- TbFe2Si2 [I4/mmm], neutral N interstitial, 25-atom cell, from the pure elements: GGA-PBEsol (remark: not the ground state) formation energy 0.17 eV
- triclinic Zr5V2C2N5 [P1], Va_N (q = 0) defect (site 5 of 5), 28-atom cell, from the pure elements: r²SCAN+rVV10 (remark: doubtful: the cells may differ in a second way, such as a distortion that only some of them made, so their differences needn't come from the stated change) formation energy 3.98 eV
- cubic BaPdSn [P213], Va_Pd (q = 0) defect, 24-atom cell, from the pure elements: r²SCAN formation energy 1.44 eV
- LiNb4O6 [Pmmm], neutral Li-on-Nb antisite (site 3 of 3), 33-atom cell, from the pure elements: r²SCAN formation energy 1.26 eV